1. F-43m ZnTe containing 2.8×10²⁰ cm⁻³ of Sb_Te defects (1.56% of Te sites), periodically arranged neutral impurities, cell dimensions from r2SCAN+rVV10 for the undoped crystal, no spin-orbit interaction: r2SCAN (remark: not checked against measurements) depth of the Fermi level below the VBM 0.089 eV, EC − EF 1.869 eV
2. Ge-doped GaP (F-43m, 6.25% of P sites substituted, 1.5×10²¹ cm⁻³), neutral dopants arranged periodically, fixed undoped r2SCAN cell, without spin-orbit interaction: r2SCAN (remark: not checked against measurements) depth of the Fermi level below the VBM 0.276 eV, EC − EF 1.903 eV
3. F-43m CdTe containing 9.0×10²⁰ cm⁻³ of As_Te defects (6.25% of Te sites), periodically arranged neutral impurities, cell dimensions from r2SCAN+rVV10 for the undoped crystal, no spin-orbit interaction: r2SCAN (remark: not checked against measurements) Fermi level penetration into the valence band (rigid bands of the pure host, same hole density) 0.198 eV, N(EF) of the undoped host with rigid bands at the same hole concentration 7.1e+21 per eV per cm³
4. Be-doped AlP (F-43m, 6.25% of Al sites substituted, 1.5×10²¹ cm⁻³), neutral dopants arranged periodically, fixed undoped r2SCAN cell, without spin-orbit interaction: LAK on r2SCAN geometries (remark: not checked against measurements) εv − εF for the undoped host with a jellium background at matched hole concentration 0.205 eV
5. F-43m ZnSe containing 3.4×10²⁰ cm⁻³ of P_Se defects (1.56% of Se sites), neutral dopants arranged periodically, fixed undoped r2SCAN cell, without spin-orbit interaction: LAK on r2SCAN geometries (remark: not checked against measurements) εv − εF for the undoped host with a jellium background at matched hole concentration 0.089 eV
6. Mg-doped AlSb (F-43m, 6.25% of Al sites substituted, 1.1×10²¹ cm⁻³), periodically arranged neutral impurities, cell dimensions from r2SCAN+rVV10 for the undoped crystal, no spin-orbit interaction: HSE06 on r2SCAN geometries (remark: not checked against measurements) Fermi level penetration into the valence band (rigid bands of the pure host, same hole density) 0.277 eV, N(EF) of the undoped host with rigid bands at the same hole concentration 6.1e+21 per eV per cm³
7. F-43m InSb containing 4.5×10²⁰ cm⁻³ of Cd_In defects (3.12% of In sites), periodically arranged neutral impurities, cell dimensions from r2SCAN+rVV10 for the undoped crystal, no spin-orbit interaction: TASK on r2SCAN geometries (remark: not checked against measurements) Fermi level penetration into the valence band (rigid bands of the pure host, same hole density) 0.210 eV, N(EF) of the undoped host with rigid bands at the same hole concentration 3.4e+21 per eV per cm³
8. F-43m InAs containing 5.6×10²⁰ cm⁻³ of Mn_In defects (3.12% of In sites), periodically arranged neutral impurities, cell dimensions from r2SCAN+rVV10 for the undoped crystal, no spin-orbit interaction: r2SCAN (remark: not checked against measurements) εv − εF for the undoped host with a jellium background at matched hole concentration 0.181 eV
9. Cd-doped SiGe (F-43m, 6.25% of Si sites substituted, 1.5×10²¹ cm⁻³), ordered alloy, neutral dopants in a periodic supercell, undoped r2SCAN lattice parameters, without SOC: TASK on r2SCAN geometries (remark: not checked against measurements) Fermi level penetration into the valence band (rigid bands of the pure host, same hole density) 0.744 eV, N(EF) of the undoped host with rigid bands at the same hole concentration 7e+21 per eV per cm³
10. GaP (F-43m) with Si on 6.25% of the P sites (1.5×10²¹ cm⁻³), periodic array of neutral dopants, at the undoped r2SCAN lattice, no spin-orbit coupling: r2SCAN (remark: not checked against measurements) Fermi level penetration into the valence band (rigid bands of the pure host, same hole density) 0.335 eV, N(EF) of the undoped host with rigid bands at the same hole concentration 7.3e+21 per eV per cm³
11. Be-substituted cubic BN (F-43m) ([Be] = 5.3×10²¹ cm⁻³, 6.25% of B sites), neutral dopants arranged periodically, fixed undoped r2SCAN cell, without spin-orbit interaction: TASK on r2SCAN geometries (remark: not checked against measurements; the Fermi level is uncertain) depth of the Fermi level below the VBM 0.454 eV, EC − EF 5.924 eV
12. F-43m AlP containing 7.6×10²⁰ cm⁻³ of Mg_Al defects (3.12% of Al sites), neutral dopants arranged periodically, fixed undoped r2SCAN cell, without spin-orbit interaction: LAK on r2SCAN geometries (remark: not checked against measurements) depth of the Fermi level below the VBM 0.105 eV, EC − EF 2.462 eV